Calculated properties

Compound, Space group, Case, Method, Result
ordered inverse spinel dizinc stannate, "P4122, No. 91", "H at the O position (H_O), on the 8d site with 3 Zn + 1 Sn neighbours at a mean 2.04 Å", DD-RSH-CAM, "d_min(H–Sn), q = +1 1.94 Å; off-center distance of the H dopant, charge state +1 0.19 Å"
α-tin(II) oxide, "P4/nmm, No. 129", H at an interstitial site (H_i), r²SCAN+rVV10, "d_min(H–Sn), q = +1 1.71 Å"